First-principles data

aqueous [Cd(NO3)(OH)(H2O)4], distorted octahedral, singlet, ligand bound by 1 O; ligand, in any protonation state: nitrate; B3LYP-D4/C-PCM with no outer waters; Cd–O(ligand) bond length: 2.463 angstrom; cadmium–hydroxide bond length: 2.152 angstrom; shortest Cd–OH2 bond length: 2.328 angstrom; largest Cd–Ow bond distance: 2.586 angstrom